Calculated properties

the reaction Al(N(CH3)2)Cl2* → Al(N(CH3)2)Cl* + Cl* on Al/Ni-terminated NiAl(110) / r2SCAN+rVV10//rev-vdW-DF2 (remark: the same calculation in rev-vdW-DF2 missed its lab check) / forward activation barrier from the adsorbed reactant: 0.40 eV / TS energy vs. gas-phase reactant: -1.95 eV
HfZrO4 [Pc], Pt on Hf's site, net spin 1 μB at charge +1 and 0 μB at charge 0 / DD-r2SCAN (remark: the host also self-traps holes; such barriers missed their lab check, and real ones can be far lower) / Marcus activation energy for hole capture by the defect in charge state 0: 0.03 eV
Mo(110) (clean surface), reaction MoO2(acac)2 → C10H13MoO6* + H* (by C-H scission; MoO2(acac)2 = bis(acetylacetonato)dioxomolybdenum) at a full inhibitor layer of acetylacetone (enol) (bound by Hacac → C5H7O2* + ½ H2; 3.3 per nm²), less one molecule per cell,, 1.54 nm² of surface per supercell / optB88-vdW//r2SCAN+rVV10 (remark: not checked against measurements; the inhibitors move aside, over an unknown barrier) / TS energy relative to separated reactants: -1.71 eV / barrier height measured from the adsorbed state: 0.72 eV / transition-state energy difference between the inhibited and uninhibited surfaces (inhibited − uninhibited, each at its best site): 4.03 eV / ΔE, separated reactants → adsorbed products: -2.40 eV
magnesium oxide, magnesium divacancy, charge -2, spin 1, about D2h symmetry, nucleus: O with 5 Mg at 2.01 to 2.06 Å, 3.16 Å from the atom with the most spin, mean of 4 alike / r2SCAN on HSE06 geometries / ¹⁷O quadrupole coupling constant: 0.60 MHz / spin-up minus spin-down electron count in the atom's Voronoi cell: 0.051 electrons
L12 Mg3In [Pm-3m] / RPBE + Boltzmann transport (remark: the same calculation in r2SCAN missed its lab check) / resistivity due to electron-phonon scattering at 295 K: 6.25 μΩ·cm / resistivity due to electron-phonon scattering at 373 K: 7.99 μΩ·cm / resistivity due to electron-phonon scattering at 673 K: 14.6 μΩ·cm
methylated amorphous SiO2 (a model of SiOCH), with 2.8 Si-CH3 and 1.4 OH per nm², reaction [C2H3O2]* + Ru(tmm)(CO)3 → [C2H3O2]Ru(tmm)(CO)2* + CO (Ru(tmm)(CO)3 = tricarbonyl(trimethylenemethane)ruthenium) at a full inhibitor layer of acetic acid (bound by AcOH + OH* → C2H3O2* + H2O; 0.7 per nm²), 1.45 nm² cell / ωB97M-V//r2SCAN+rVV10 (remark: not checked against measurements; one patch of a glass that a learned potential made; the slab may have a lower form) / ΔE, separated reactants → adsorbed products: 0.89 eV / ΔE_rxn (separated reactants → separated products): 1.06 eV
gas-phase dissociation InMe2(Me-amd)⁺ → InMe(Me-amd)⁺ + CH3, Me-amd: N,N'-dimethylacetamidinato / ωB97M-V//ωB97X-D3(BJ) (remark: not checked against measurements) / dissociation energy (T = 0 K): 1.04 eV
C2H5 adsorbed on the N/Ti-terminated TiN(100) surface / RPBE//rev-vdW-DF2 (remark: the same calculation in rev-vdW-DF2 missed its lab check) / E_f (vs. CH4(g), H2(g)): 1.89 eV
p(2×2) asymmetric-dimer reconstruction of clean Si(100), N atom (in C6H16NSi; bonded to 2 C and Si, and to Si of the surface) of reacted SiH3(NiPr2) (split into C6H16NSi (on Si) and H (on Si)), θ = 0.85 nm⁻² / r2SCAN ΔSCF on r2SCAN+rVV10 geometries (remark: its lab check passed, but had no case like this; other products may be lower) / N 1s BE (vs. E_vac of the adsorbate-free surface, one-point calibration to experiment): 405.01 eV
monoclinic HfO2 [P21/c], C on O's site next to Zr on Hf's site, charge +4, at a 3-fold site of O, C1 symmetry / DFT-r2SCAN / ⟨d(C–O)⟩ over 2 O neighbors of the defect C: 1.313 Å / net integrated spin magnetization: 0 μ_B
an extra Y atom in amorphous SiO2, mean over cells' lowest sites / DFT-r2SCAN (remark: not checked against measurements; a learned potential made the glass; charge or spin leaves the guest in some cells) / (+3/+2) thermodynamic transition level above the valence band edge: 2.18 eV / (+2/+1) thermodynamic transition level above the valence band edge: 2.19 eV
bare C54-TiSi2(001), surface Ti atom (bonded to 8 Si, and to N of the adsorbate; level with the adsorbate-free surface's top heavy atom; one of 2 alike) beside intact adsorbed benzotriazole, coverage 0.64 per nm² / PBEsol ΔSCF on r2SCAN+rVV10 geometries (remark: its lab check passed, but had no case like this; the thin slab distorts; the surface is metastable, as it has a lower form) / Ti 2p3/2 core-level shift with respect to the substrate line: 0.55 eV
ruthenium [P6_3/mmc, #194], randomly placed Al atoms on Ru sites, defect-to-lattice-site ratio 6.2:100 / LDA on PBEsol geometries / Fermi-level DOS per atom: 0.81 states/(eV atom)
titanium trialuminide(211) slab [I4/mmm, #139], outer planes as cut: Al/Ti/Al/Al at depths of 0.0/0.4/0.8/1.3 Å, axes: 3.8 × 3.8 × 8.6 Å / RPBE//rev-vdW-DF2 (remark: not checked against measurements) / workfunction: 3.80 eV
germanium, complex of a lattice vacancy and a F interstitial defect, at the measured lattice, charge -2, spin 1/2, about C1 symmetry, nucleus: Ge with 3 Ge at 2.47 to 2.54 Å and 1 F at 2.75 Å, 3.24 Å from the atom with the most spin / DD-PBE0 on HSE06 geometries (remark: probably depends on the cell's size; sensitive to the k-mesh) / spin-up minus spin-down electron count in the atom's Voronoi cell: 0.122 electrons
W(110) with its terrace covered by 0.9 F per nm², etch step *WF3 + *F → WF4(g) (the W is an adatom, and takes F from the terrace), periodic surface cell, 1.13 nm² in area / transition-state theory on r2SCAN+rVV10 (remark: not checked against measurements; the products lie above the transition state) / log10(k [s⁻¹]) of the activated step at 25 °C: -4.9 / log10(k [s⁻¹]) of the activated step at 250 °C: 2.8 / log10(k [s⁻¹]) of the activated step at 600 °C: 6.9
gas-phase dissociative ionization e⁻ + AlCl3(thf) → AlCl3 + THF⁺ + 2 e⁻, thf: tetrahydrofuran / PBE0-D3(BJ)//ωB97X-D3(BJ) (remark: not checked against measurements) / reaction threshold energy from thermochemistry at 0 K: 10.61 eV
Lu-doped wurtzite AlN with Lu on 33.3% of cation sites, (0001) layer biaxially strained by -1%, one Al32Lu16N48 quasirandom cell, no configurational averaging / r2SCAN+rVV10 / average AIM (Bader) charge of Al: 2.49 e / average AIM (Bader) charge of Lu: 1.92 e / average AIM (Bader) charge of N: -2.30 e
molybdenum diarsenide [C2/m, #12], r2SCAN-optimized geometry with lattice parameters b < c < a / HSE06 + Boltzmann transport with a constant mean free path (remark: not checked against measurements) / [ρ(B) − ρ(0)]/ρ(0) (orbital, B ⊥ J, mean of three axes, Bλ = 100 T nm): 0.81 % / [ρ(B) − ρ(0)]/ρ(0) (orbital, B ⊥ J, mean of three axes, Bλ = 1000 T nm): 36 % / ordinary (orbital) longitudinal magnetoresistance averaged over three axes at a field–mean-free-path product of 100 T nm: 0.43 % / ordinary (orbital) longitudinal magnetoresistance averaged over three axes at a field–mean-free-path product of 1000 T nm: 14 %
gaseous RuH2Cl2, name: dichlorodihydridoruthenium / ωB97X-D3(BJ) / vibrational zero-point energy: 0.468 eV / harmonic wavenumber of the lowest-frequency vibration: 100 cm⁻¹ / highest ν_harm: 2327 cm⁻¹
the aqueous cleavage of the Si-Br bond of Si(SiH3)3-Br (a cluster model of silicon after a halogen's etch) by water, 3 further explicit waters, in pure water, associative path / r2SCAN-D4/SMD//B3LYP-D4 (remark: this method missed its lab check; no saddle was found, so a constrained structure stands in for it) / ΔG‡(TS1) vs. separated reactants (Si–O formation, 25 °C): 25.9 kJ mol⁻¹
In-Ga-Zn oxide (amorphous, 5:1:6 metal atomic ratio), O atom (bonded to 2 In and 2 Zn; 3.10 Å from the defect) at interstitial H (charge -1; as a hydroxyl; nearest metals Zn at 2.4 Å, Zn at 2.5 Å, In at 2.7 Å, Zn at 2.9 Å and Zn at 3.3 Å) / HSE06 on r2SCAN geometries (remark: such values missed their lab check; a learned potential made the glass; it may ionize in a larger cell; metals trap two of the electrons, and in HSE06 such forms are almost never as stable as charge +1; the sign means little, as η is near 1) / C_Q(¹⁷O): 1.01 MHz
the gas-phase dissociative ionization e⁻ + SiClI → SiCl⁺ + I + 2 e⁻ / CCSD(T)//ωB97X-D3(BJ) (remark: not checked against measurements) / reaction threshold energy from thermochemistry at 0 K: 10.16 eV
the aqueous half-reaction [RuF6]²⁻ + e⁻ ⇌ [RuF6]³⁻ / PBE0-D3(BJ)/SMD//B3LYP-D4 with 12 explicit outer waters (remark: the method's mean absolute error on like measurements is 0.19 V) / E° vs SHE: 0.30 V
(O2)_i in low-density a-InGaZnO4 (ρ = 5.53 g cm⁻³), site: beside a void, form at q = 0: triplet O2, metal bonds: none on either O, E_C − E_F = 0 eV, reference: O2(g) / HISS (remark: a learned potential made the glass; not checked against measurements, and a related check on crystals missed; without dispersion; one site in one model; includes a lasting rearrangement of the glass) / E_f (q = -1): -0.36 eV
Pca21-phase HfO2 with tin on 3.12% of its cation sites and charge-uncompensated vacancies on 1.56% of its O sites, stress-free, Hf31SnO63 SQS supercell, one configuration / DFT-HSE06 (remark: not checked against measurements) / direction-averaged clamped-strain static permittivity: 21.4 / average ion-clamped dielectric constant ε_∞: 4.50 / low-frequency dielectric constant along [100], the long axis, at constant strain: 19.1 / κ along b (static, fixed strain): 22.8 / polar-axis (c) static dielectric constant, strain-clamped: 22.3
isolated neutral Te–Xe diatomic system, lowest state identified, spin-unrestricted SCF / scalar-relativistic r2SCAN / number of spin-up minus spin-down electrons with the atoms 1.8 Å apart: 0.00 / number of spin-up minus spin-down electrons with the atoms 2 Å apart: 0.00 / number of spin-up minus spin-down electrons with the atoms 2.2 Å apart: 0.00 / number of spin-up minus spin-down electrons with the atoms 2.4 Å apart: 0.00 / number of spin-up minus spin-down electrons with the atoms 2.6 Å apart: 0.00 / number of spin-up minus spin-down electrons with the atoms 2.8 Å apart: 0.00
gaseous SeH⁺, triplet, cation of: selenium monohydride / PBE0-D3(BJ)//ωB97X-D3(BJ) (remark: the singlet is spin-contaminated, so the true gap is probably about twice this) / electronic energy of the singlet state with respect to the triplet state: 0.44 eV
β-Si3N4(0001) (NH2: 6.0 nm⁻², NH: 6.0 nm⁻²), band of the Mo-N stretch of N bonded to Mo and Si (mixed with the twist of NH2 bonded to two Si; one mode per cell) at the reacting site after the step N-H* + MoCl5 → N-MoCl4* + HCl, computational cell 1.5 nm² in area / rev-vdW-DF2 (remark: not checked against measurements; the product may have lower forms) / I_IR per cell (E ⊥ surface): 170 km/mol
pristine (-111) facet of m-ZrO2, surface Zr atom (bonded to 6 O, and to Cl of the adsorbate; 1.3 Å below the adsorbate-free surface's top heavy atom) beside the adsorbed product of the step MoO2Cl2 → MoO2Cl* + Cl*, θ = 0.75 nm⁻² / PBEsol ΔSCF on r2SCAN+rVV10 geometries (remark: its lab check passed, but had no case like this; the product may have lower forms; less sure for a transition metal in a compound) / Zr 3d5/2 core-level shift with respect to the substrate line: 0.03 eV
hydrogenated amorphous silicon carbonitride (SiCN:H) with 21% H (modelled as Si46N32C26H28), reaction Si-N + HF → Si-F + H-N of one molecule with one Si-N bond, at one 1.79 Å bond picked for a low product, with the attacked Si bonded to 1 H and 3 N, and the leaving N to 3 Si at angles of 89° and 120° to the bond, at the transition state / r2SCAN+rVV10 (remark: the glass is a bond-switching model; the highest of 2 saddles) / ν_imag (rest of the glass frozen): 304 cm⁻¹ / separation between the Si under attack and the departing N: 1.83 Å / Si–F_mol distance at the attacked Si: 2.78 Å / r(F_mol···H_transferred): 0.96 Å / d(N_leaving–H_transferred): 2.01 Å
hydroxylated rutile SnO2(110) with 4.7 terminal and 4.7 bridging OH groups per nm², reaction O-H* + O-InMe2* → (O)2InMe* + CH4 (later ligand exchange; following O-H* + InMe3 → O-InMe2* + CH4; the grafted In is bonded to one O and one OH of the surface), slab model with a 1.29 nm² lateral cell / rev-vdW-DF2//r2SCAN+rVV10 (remark: not checked against measurements; sensitive to the slab's thickness) / reaction energy with products at infinite separation: -0.33 eV / ΔE_r to the adsorbed product state, prior to desorption: -0.50 eV / desorption energy of the gaseous product: 0.17 eV